{"compound": "Fe₃CoNi₈", "space_group": "Pmmm, No. 47", "method": "DFT (r2SCAN)", "magnetization M [Bohr magnetons per atom]": 1.39}
{"compound": "W₂Ta", "space_group": "P3̄m1, No. 164", "method": "DFT (r2SCAN)", "minimum optical phonon frequency ω_min at the Γ point (imaginary modes negative) [1/cm]": 152.1}
{"compound": "WMo₂VS₈", "space_group": "Pmm2, No. 25", "system": "-0.75% (100) biaxial strain", "method": "PBE+D3(BJ)", "V/N [Å^3/atom]": 16.8}
{"compound": "antiperovskite Cr₃GaN", "space_group": "Pm3̄m, No. 221", "system": "-1% (001) biaxial strain", "method": "PET-OMat-S (machine-learned potential)", "energy difference ΔE with respect to the unstrained lattice [meV/atom]": 3.018, "average of the two in-plane principal stresses (tension taken as positive) [GPa]": -4.373}